Computed values

Compound  Space group  Case  Functional  Remark  Isotropic hyperfine coupling constant of ¹⁷⁷Hf [MHz]  Axial part (A∥ − A_iso)/2 of the ¹⁷⁷Hf hyperfine tensor [MHz]
hafnium oxide  Pca21  Sr_Hf, charge -1, spin 1/2, about C1 symmetry, nucleus: Hf with 7 O at 2.02 to 2.24 Å, 2.08 Å from the atom with the most spin  DD-PBE0 on HSE06 geometries  this charge is never the stable one; the electron may be partly the host's own; the isotropic part lacks core polarization  -24.5  -0.80